Simulation summary

compound & symmetry & case & experiment & functional & remark & result \\
\hline
Hf3ZrO8 & Amm2 & -2.4% uniaxial strain along [010] & - & PBEsol & - & unit-cell parameter a 3.613 Å; b-axis length 6.949 Å; lattice parameter c 10.31 Å; mass density 9.679 g cm⁻³; ⟨d$_{NN}$⟩ 2.051 Å; min. Zr–1NN distance 2.048 Å \\
Al$_2$ScInO$_6$ & P2$_1$/c, #14 & ε$_{biax}$ = -0.5% in the (001) plane & - & PBE & - & unit-cell parameter a 8.468 Å; b-axis length 5.111 Å; lattice parameter c 5.172 Å; mass density 4.602 g cm⁻³; ⟨d$_{NN}$⟩ 1.850 Å; min. O–1NN distance 1.775 Å \\
Ni$_3$Ru$_3$Sc$_2$C$_2$ & P$\bar{4}$m2, #115 & ε$_{biax}$ = +1% in the (001) plane & - & PBE & - & unit-cell parameter a 4.012 Å; lattice parameter c 7.924 Å; mass density 7.723 g cm⁻³; ⟨d$_{NN}$⟩ 2.142 Å; min. Ru–1NN distance 2.007 Å; distance from ruthenium to the furthest atom in its first coordination sphere 2.062 Å \\
ordered WS$_{1.2}$Se$_{0.8}$ & Cm, #8 & ε$_{biax}$ = -1.6% in the (001) plane & - & r2SCAN+D3(BJ) & - & unit-cell parameter a 15.56 Å; b-axis length 3.172 Å; lattice parameter c 11.34 Å; mass density 8.478 g cm⁻³; ⟨d$_{NN}$⟩ 2.431 Å; min. W–1NN distance 2.397 Å \\
SnO & - & freestanding sheet & - & PBE & - & unit-cell parameter a 4.521 Å; b-axis length 5.703 Å; ⟨d$_{NN}$⟩ 2.141 Å; thickness t measured between outermost atomic centres 2.642 Å \\
Sn$_3$PbSr$_2$O$_9$ & P4/mmm, #123 & pressure: 4.5 GPa & - & r2SCAN & - & unit-cell parameter a 4.037 Å; lattice parameter c 12.11 Å; mass density 7.422 g cm⁻³; ⟨d$_{NN}$⟩ 2.183 Å; average distance from the Pb site to its 12 nearest neighbors 2.872 Å \\
Sc$_2$YLaO$_6$ & P$\bar{3}$m1, #164 & - & - & LDA & - & unit-cell parameter a 3.612 Å; lattice parameter c 12.04 Å; mass density 5.049 g cm⁻³; ⟨d$_{NN}$⟩ 2.079 Å \\
BiAlPb$_2$O$_6$ & Fm$\bar{3}$m, #225 & pressure: 12 GPa & - & r2SCAN & - & unit-cell parameter a 7.828 Å; mass density 10.33 g cm⁻³; ⟨d$_{NN}$⟩ 2.066 Å; min. Pb–1NN distance 2.769 Å; distance from lead to the furthest atom in its first coordination sphere 2.769 Å; relative volume change -6.275 % \\
SnHf$_5$N$_6$ & C2/m, #12 & ε$_{biax}$ = -2.4% in the (010) plane & - & PBEsol & - & unit-cell parameter a 5.495 Å; b-axis length 9.846 Å; lattice parameter c 5.499 Å; mass density 12.96 g cm⁻³; ⟨d$_{NN}$⟩ 2.223 Å; distance from hafnium to the furthest atom in its first coordination sphere 2.285 Å \\
CoFeC$_2$O$_6$ & R$\bar{3}$, #148 & ε$_{biax}$ = -2.4% in the (0001) plane & - & LDA & - & unit-cell parameter a 4.489 Å; lattice parameter c 14.82 Å; mass density 4.523 g cm⁻³; ⟨d$_{NN}$⟩ 1.435 Å; min. O–1NN distance 1.286 Å; distance from oxygen to the furthest atom in its first coordination sphere 1.286 Å \\
Fe$_2$Cu$_6$MnF$_{18}$ & P321, #150 & - & - & PBE+U & - & unit-cell parameter a 9.048 Å; lattice parameter c 4.839 Å \\
Si2GeO6 & C222 & +1.6% uniaxial strain along [100] & - & PBEsol & - & unit-cell parameter a 5.225 Å; b-axis length 9.025 Å; lattice parameter c 5.620 Å; mass density 2.817 g cm⁻³; ⟨d$_{NN}$⟩ 1.633 Å; min. Si–1NN distance 1.619 Å \\
MnSrSiO$_4$ & P2$_1$2$_1$2$_1$, #19 & - & - & PBE+U & - & unit-cell parameter a 5.736 Å; b-axis length 6.445 Å; lattice parameter c 10.73 Å \\
B$_4$NPAs$_2$ & Pmm2, #25 & - & - & PBE+D3(BJ) & - & unit-cell parameter a 3.126 Å; b-axis length 6.915 Å; lattice parameter c 5.461 Å; mass density 3.349 g cm⁻³; ⟨d$_{NN}$⟩ 1.727 Å \\
Pt3NiGe2Si2 & Pm & +2.4% uniaxial strain along [001] & - & PBEsol & - & unit-cell parameter a 5.479 Å; b-axis length 7.129 Å; lattice parameter c 6.135 Å; mass density 11.72 g cm⁻³; ⟨d$_{NN}$⟩ 2.406 Å; min. Si–1NN distance 2.348 Å \\
MgNaHBr$_2$ & Pmmm, #47 & pressure: 0.5 GPa & - & PBEsol & - & unit-cell parameter a 3.692 Å; b-axis length 3.741 Å; lattice parameter c 7.409 Å; mass density 3.377 g cm⁻³; ⟨d$_{NN}$⟩ 2.457 Å; min. H–1NN distance 1.846 Å \\
Sn$_2$MoSe$_6$ & C2/m, #12 & - & - & rVV10 & not the ground state & unit-cell parameter a 20.89 Å; b-axis length 3.745 Å; lattice parameter c 5.846 Å; mass density 5.863 g cm⁻³; ⟨d$_{NN}$⟩ 2.655 Å; conventional unit cell angle β 91.90 ° \\
Ni$_2$Li$_2$B$_2$O$_7$ & P$\bar{3}$1c, #163 & - & - & PBE+U & - & unit-cell parameter a 4.833 Å; lattice parameter c 14.43 Å \\
NiIrSi$_4$ & R$\bar{3}$m, #166 & pressure: 2.5 GPa & - & PBEsol & - & unit-cell parameter a 3.903 Å; lattice parameter c 19.15 Å; mass density 7.163 g cm⁻³; ⟨d$_{NN}$⟩ 2.354 Å; average distance from the Ir site to its 8 nearest neighbors 2.424 Å \\
CoFeCa$_2$O$_5$ & Cc, #9 & - & - & PBE+U & - & unit-cell parameter a 15.95 Å; b-axis length 5.614 Å; lattice parameter c 5.366 Å; conventional unit cell angle β 109.6 ° \\
NdFeO3 & Pm-3m & at 10 GPa & NdFeO3 (Pnma) at ambient pressure: density = 6.96 g/cm³ (single crystal, X-ray density, X-ray diffraction) & PBEsol & not the ground state & unit-cell parameter a 3.710 Å; mass density 8.066 g cm⁻³; ⟨d$_{NN}$⟩ 2.009 Å; min. Nd–1NN distance 2.623 Å; distance from neodymium to the furthest atom in its first coordination sphere 2.623 Å; relative volume change -4.485 % \\
La$_2$Na$_2$SbCl$_5$ & I4/mmm, #139 & pressure: 6 GPa & - & PBE+D3(BJ) & - & unit-cell parameter a 5.763 Å; lattice parameter c 16.63 Å; mass density 3.744 g cm⁻³; ⟨d$_{NN}$⟩ 2.777 Å; min. Na–1NN distance 2.959 Å; distance from sodium to the furthest atom in its first coordination sphere 3.355 Å \\
SnGe$_3$Si$_2$N$_8$ & Pm, #6 & ε_[100] = +2.4%, uniaxial & - & PBEsol & - & unit-cell parameter a 8.218 Å; b-axis length 3.068 Å; lattice parameter c 8.023 Å; mass density 4.811 g cm⁻³; ⟨d$_{NN}$⟩ 1.802 Å; min. Si–1NN distance 1.739 Å \\
AlNiCo & Cm, #8 & - & - & PBE & - & unit-cell parameter a 12.36 Å; b-axis length 2.784 Å; lattice parameter c 4.071 Å; mass density 6.874 g cm⁻³; ⟨d$_{NN}$⟩ 2.426 Å; conventional unit cell angle β 93.69 ° \\
Nb$_2$BiNaO$_6$ & P4/mmm, #123 & pressure: 10 GPa & - & PBE & - & unit-cell parameter a 3.954 Å; lattice parameter c 7.993 Å; mass density 6.827 g cm⁻³; ⟨d$_{NN}$⟩ 2.137 Å; average distance from the Bi site to its 12 nearest neighbors 2.815 Å \\
Al$_2$GaInO$_6$ & Cm, #8 & - & - & PBEsol & - & unit-cell parameter a 12.44 Å; b-axis length 3.086 Å; lattice parameter c 5.843 Å; mass density 5.072 g cm⁻³; ⟨d$_{NN}$⟩ 1.828 Å; conventional unit cell angle β 102.6 ° \\
KCr2Mn6O16 & P-1 & - & - & PBE+U & - & unit-cell parameter a 5.864 Å; b-axis length 7.195 Å; lattice parameter c 7.209 Å \\
Ga$_3$In$_2$P$_4$As & Imm2, #44 & - & - & PBE & - & unit-cell parameter a 4.049 Å; b-axis length 4.049 Å; lattice parameter c 28.77 Å; mass density 4.490 g cm⁻³; ⟨d$_{NN}$⟩ 2.463 Å; min. In–1NN distance 2.547 Å \\
Ga$_3$InCd$_2$O$_8$ & R$\bar{3}$m, #166 & ε$_{biax}$ = +2.4% in the (0001) plane & - & PBEsol & - & unit-cell parameter a 6.280 Å; lattice parameter c 15.28 Å; mass density 6.462 g cm⁻³; ⟨d$_{NN}$⟩ 2.066 Å; min. Cd–1NN distance 2.180 Å; distance from cadmium to the furthest atom in its first coordination sphere 2.186 Å \\
wurtzite CdO & - & - & CdO (rock-salt, Fm-3m): density = 8.15 g/cm³ & PBEsol & - & unit-cell parameter a 3.638 Å; lattice parameter c 5.685 Å; mass density 6.544 g cm⁻³; ⟨d$_{NN}$⟩ 2.192 Å; min. Cd–1NN distance 2.192 Å; distance from cadmium to the furthest atom in its first coordination sphere 2.215 Å \\
CaFeBO4 & Ccc2 & - & - & PBE+U & - & unit-cell parameter a 8.511 Å; b-axis length 15.64 Å; lattice parameter c 5.935 Å \\
CuW & P4/mmm, #123 & ε$_{biax}$ = -1% in the (001) plane & - & PBEsol & - & unit-cell parameter a 2.592 Å; lattice parameter c 4.023 Å; mass density 15.20 g cm⁻³; ⟨d$_{NN}$⟩ 2.592 Å; min. Cu–1NN distance 2.592 Å; distance from copper to the furthest atom in its first coordination sphere 2.721 Å \\